GGA-PBEsol run on Zr₂MoSi₆ (space group C222), neutral silicon vacancy (V_Si) (next to 3 Mo, 5 Si and 2 Zr), 36-atom simulation cell, with respect to the elemental phases finished: energy of formation = 2.70 eV
GGA-PBEsol run on LaYInGa (space group P4mm), neutral yttrium vacancy (V_Y), 32-atom simulation cell, with respect to the elemental phases finished: energy of formation = 1.59 eV
r²SCAN run on RbMnCl3 (space group Pm-3m), neutral Cl vacancy, 40-atom cell, from the pure elements (remark: doubtful: it includes the strain energy of another functional's geometry) finished: energy of formation = 4.67 eV
r2SCAN-L run on In₃Ga₃P₂As₄ (space group P1), neutral antisite indium on the arsenic sublattice (In_As) (site 1 of 4), 24-atom simulation cell, with respect to the elemental phases (remark: doubtful: it includes the strain energy of another functional's geometry) finished: energy of formation = 1.93 eV
HSE06 run on Rh2Pt (space group Pnma), neutral Rh-on-Pt antisite, 24-atom cell, Rh-rich (remark: doubtful: it includes the strain energy of another functional's geometry) finished: energy of formation = 0.00 eV
PET-OMAD-S (machine-learned potential) run on ordered Ta₀.₅Nb₀.₅W₇ (space group Cmmm), neutral antisite tantalum on the tungsten sublattice (Ta_W) (site 2 of 6), 32-atom simulation cell, with respect to the elemental phases finished: energy of formation = -0.26 eV
rVV10 run on Hf₂Zr₂VS₁₀ (space group C2/m), neutral antisite hafnium on the zirconium sublattice (Hf_Zr), 30-atom simulation cell, with respect to the elemental phases (remark: doubtful: the cells may differ in a second way, such as a distortion that only some of them made, so their differences needn't come from the stated change) finished: energy of formation = -0.04 eV
HSE06 run on FeNiAs (space group P31m), neutral H interstitial, 27-atom cell, from the pure elements (remark: not the ground state; doubtful: it includes the strain energy of another functional's geometry) finished: energy of formation = 1.41 eV
HSE06 run on HfFe5 (space group F-43m), neutral Hf-on-Fe antisite (16-fold site), 24-atom cell, Fe-rich (remark: doubtful: it includes the strain energy of another functional's geometry) finished: energy of formation = 0.42 eV
PET-MAD-S 1.6 (machine-learned potential) run on BaMg₃Ga₂ (space group P1̄), neutral barium vacancy (V_Ba), 36-atom simulation cell, with respect to the elemental phases finished: energy of formation = 3.19 eV
HSE06 run on Pt5AlSn (space group P4/mmm), neutral Sn-on-Pt antisite (11-fold site), 28-atom cell, from the pure elements (remark: doubtful: it includes the strain energy of another functional's geometry) finished: energy of formation = -0.20 eV
GGA-PBEsol run on Ga₇P₂As₅ (space group Cm), neutral gallium vacancy (V_Ga) (site 5 of 7), 28-atom simulation cell, with respect to the elemental phases finished: energy of formation = 3.18 eV